Within LAK, a Ti vacancy in a stack of monoclinic HfO2(010) between TiN(001) electrodes with 3.7 more O per nm² (at a depth of 4.2 Å into the electrode from interface 1, bonded to 6 N, 9.4×10¹³ cm⁻²) (remark: one site in one model; only its sign was checked against measurements) is found to have a shift of the electron barrier (positive if the effective work function rises) of -0.01 eV.